NiAl (Pm-3m), Si-O pair (Si on Al's site and O off-centre on a vacant Ni site), CsCl type structure, 108-site supercell, 2.63 Å apart, on lattice sites 2.48 Å apart, sharing 1 host neighbour, O beside 3 Al and 1 Ni
functional: DFT-r2SCAN
minimum O-Al distance: 1.80 Å
offset Δr(O) from the lattice site: 1.18 Å